[DFT (LDA)] MnV2S6 (C2/m, no. 12): net magnetic moment μ = 0.1 μB per atom
[DFT-r2SCAN] LaEuNi2O6 (P4/mmm, no. 123): net magnetic moment μ = 0.8 μB per atom